Calculated properties

In$_{6}$STe$_{5}$, isolated sheet by PET-OMAD-S (machine-learned potential) (remark: doubtful: the cell and its end members may not have kept one structure) → mixing enthalpy ΔH$_{mix}$ with respect to InTe and InS in the same 2D structure 6.284 meV per atom
In$_{4}$S$_{3}$Te, isolated sheet by CHGNet 0.3.0 (machine-learned potential) → mixing enthalpy ΔH$_{mix}$ with respect to InTe and InS in the same 2D structure 5.764 meV per atom